Calculated properties

Calculations on Mg diffusing through the bulk of bcc Mo with PBEsol (remark: the same calculation in r2SCAN missed its lab check) yield an energy of the substitutional Mg above the most stable state of Mg there of 0.00 eV and an energy of the pair of substitutional Mg and a vacancy on Mo sites above the most stable state of Mg there of 2.84 eV. Calculations on diffusion of Mg through the fcc Al lattice with r2SCAN (remark: this method missed its lab check) yield an energy of the substitutional Mg above the most stable state of Mg there of 0.00 eV and an energy of the pair of substitutional Mg and a vacancy on Al sites above the most stable state of Mg there of 0.72 eV.